Computed values

Within DFT-r2SCAN, a Ga atom (bonded to 5 O; 3.65 Å from the defect) at an O vacancy holding one H (charge +1; as H on metal; the missing O was bonded to 3 Ga; nearest metals Ga at 1.6 Å, Ga at 1.9 Å, Ga at 2.3 Å, Ga at 3.2 Å and Ga at 3.6 Å) in gallium zinc oxide (amorphous, 5 Ga per 1 Zn) (remark: not checked against measurements; a learned potential made the glass; includes a lasting rearrangement of the glass; without the cell's charged background, about 0.2 eV higher per unit of positive charge; with the core hole its sign may differ) is found to have a Ga 1s binding energy shift in the initial-state approximation, relative to the Ga mean in the pristine film of 0.14 eV and a Ga 1s binding energy shift in the initial-state approximation, relative to the same atom without the defect of 0.11 eV.
the conversion of Cu(acac)2* to co-adsorbed Cu(CH$_3$C(O)CHC(CH$_2$)O)(acac)* and H* on Al-terminated θ-phase CuAl$_2$(001) covered beforehand with 5.5 C$_2$H$_5$ per nm² (1.83 nm² cell, acac: acetylacetonate) was studied in harmonic transition-state theory on RPBE//rev-vdW-DF2 (remark: the surface itself rearranges; the layer rearranges into a higher form than its reference, and a lower one may exist; an adsorbed state may be short-lived; it may split as it lands; may be too fast, as any rise to the separated fragments isn't counted; the reactant is unbound in this method, so this means little), where its lg(k$_{fwd}$/s⁻¹) at 200 °C equals 2.3, its lg(k$_{fwd}$/s⁻¹) at 300 °C equals 4.2 and its lg(k$_{fwd}$/s⁻¹) at 400 °C equals 5.5.
The etch step (*Ge)2(*GeH)Ge(OH) + H2O(g) + H2O(g) → (*Ge)(*GeH)Ge(OH)2 + *GeH + H2O(g) (H2O breaking the Ge-Ge back bond, with a second H2O as the proton's relay) on Ge(100)-(2×1), with one H on each dimer atom (1.28 nm² cell) was studied in r2SCAN+rVV10, where its new Ge-O bond length in the product equals 1.79 angstrom and its new Ge-H bond length in the product equals 1.53 angstrom.
the reaction Si2H6* → 2 SiH3* on Si-terminated Mo3Si(110) precovered with 3.7 PF3 per nm² (1.35 nm² cell) was studied in RPBE//rev-vdW-DF2 (remark: not checked against measurements; the layer rearranges into a higher form than its reference, and a lower one may exist), where its energy change of the surface reaction, each species adsorbed on its own equals -0.46 eV.
the ligand-exchange pathway from Sn(CH$_3$)$_4$ + Si$_2$H$_6$ to SnH(CH$_3$)$_3$ + CH$_3$SiH$_2$SiH$_3$ in the gas phase was studied in PBE0-D3(BJ)//ωB97X-D3(BJ) (remark: not checked against measurements), where its ΔH$_r$(T = 298 K) equals -16.0 kJ mol⁻¹.
Within transition-state theory on r2SCAN+rVV10, the reaction N2H4 → NH2* + NH2* (dissociative adsorption) on unpassivated Ni(111) surface (0.83 nm² supercell) (remark: this method missed its lab check on barriers) is found to have a log10 k$_{ads}$→TS (k in s⁻¹) at 100 °C of 6.0, a log10 k$_{ads}$→TS (k in s⁻¹) at 200 °C of 7.5, a log10 k$_{ads}$→TS (k in s⁻¹) at 300 °C of 8.5 and a log10 k$_{ads}$→TS (k in s⁻¹) at 400 °C of 9.2.
Within PBEsol on r2SCAN geometries, an Ge atom inserted into amorphous W$_{64}$B$_{20}$N$_{16}$ (relaxed from the largest voids, site-averaged) (remark: not checked against measurements; a learned potential made the glass; the glass settled further at some sites) is found to have a solution energy relative to bulk Ge of 0.61 eV.
Within B3LYP-D4/C-PCM, the first transition state in the aqueous cleavage of the Sn-O bond of Sn(OH)3-OSn(OH)3 (a cluster model of SnO2) by HO2⁻ (keeping its O-O bond) (3 further explicit waters, etchant at 1 mol/L, a path on which the metal first binds the new group; at this point: Sn-O forms) is found to have a bond angle between the attacking and departing groups of 78 deg.
AlI3 adsorbed on Al/Sc-terminated Al3Sc(111) precovered with 2.5 acac per nm² (2.03 nm² cell, acac: acetylacetonate) was studied in optB88-vdW//rev-vdW-DF2 (remark: the same calculation in rev-vdW-DF2 missed its lab check on clean surfaces; the layer rearranges into a higher form than its reference, and a lower one may exist; an adsorbed state may be short-lived), where its adsorption energy E$_{ads}$ (negative = bound) equals -1.64 eV.
Within DFT-HSE06, a complex of a nitrogen self-interstitial and gallium at the aluminum position in w-aluminium nitride (charge +1, spin 1, about Cs symmetry, nucleus: N with 3 Al at 1.87 to 1.91 Å and 1 Ga at 1.89 Å, 2.85 Å from the atom with the most spin, mean of 2 alike) is found to have a smallest-magnitude principal value of the ¹⁴N hyperfine tensor of 1.98 MHz, an intermediate-magnitude principal value of the ¹⁴N hyperfine tensor of 2.01 MHz, a ¹⁴N hyperfine A-tensor eigenvalue with the largest absolute value of 4.80 MHz and a core spin-polarisation contribution to the ¹⁴N Fermi contact term of -0.77 MHz.
Within DD-RSH-CAM, I on Sb's site in zinc-blende GaSb [F-43m] (remark: an unsure finite-size correction; spin-orbit coupling matters here, and is left out; a charge may not be stable) is found to have a transition level (0/2−) above E$_v$ of 0.88 eV and a transition level (0/2−) below E$_c$ of 0.13 eV.
Within scalar-relativistic r2SCAN, an isolated system of one neutral lutetium atom and one neutral mercury atom (lowest-lying state found, measured from the free-atom dissociation limit) (remark: not checked against measurements) is found to have an interatomic potential at 1.6 Å of 24.32 eV, an interatomic potential at 1.8 Å of 11.27 eV, an interatomic potential at 2 Å of 5.038 eV, an interatomic potential at 2.2 Å of 2.035 eV, an interatomic potential at 2.4 Å of 0.595 eV and an interatomic potential at 2.6 Å of -0.061 eV.
Tantalum at the gallium position in β-gallium sesquioxide [C2/m] (charge +1, spin 1/2, on the Ga site with 6 O at a mean 2.00 Å, about Cs symmetry, nucleus: O with 2 Ga at 1.85 to 1.97 Å and 1 Ta at 2.01 Å, 2.01 Å from the atom with the most spin, mean of 2 alike) was studied in r2SCAN on HSE06 geometries (remark: sensitive to the k-mesh), where its N↑ − N↓ in the atom's Voronoi cell equals 0.047 electrons.
Within ωB97M-V/SMD//B3LYP-D4, the HF-containing peracetic acid (aq) oxidation of the Ge-Si bond of Ge(OH)$_3$-SiH$_3$ (SiGe cluster model) (stepwise oxidation by 1 molar preassociated etchant with 3 added explicit waters) (remark: this method missed its lab check; in ωB97M-V/SMD it lies below a neighboring minimum, so is no barrier from that side) is found to have a ΔG‡ for H transfer via TS3 measured from the separated reactants at 25 °C of 38.4 kJ mol⁻¹ and a ΔG(TS6) vs. separated reactants, H transfer, T = 25 °C of -22.2 kJ mol⁻¹.
Within r2SCAN+rVV10, wurtzite AlN with Zn on 16.7% of the cation sites and Zr on 16.7% of the cation sites ((0001) film at +3% biaxial strain, one quasi-random Al32Zn8Zr8N48 cell, uniform polarization reversal through the layered hexagonal structure) is found to have a volume per cation site at the transition state of 21.30 Å^3, an axial ratio c/a of the saddle-point configuration of 1.348 and a computed band gap (at the transition state) of 0.84 eV.
Within DFT-r2SCAN, a Si dangling bond (backed by two Si and one Ge) with added H near the interface of nitrided SiO2 on Si0.75Ge0.25(110) strained to Si (1.0 Å from interface 2 on the Si$_{0.75}$Ge$_{0.25}$ side) (remark: one site in one model; shallow levels aren't counted; a lower structure may be missing) is found to have a charge state stable throughout the band gap of Si$_{0.75}$Ge$_{0.25}$ of 0.00 e.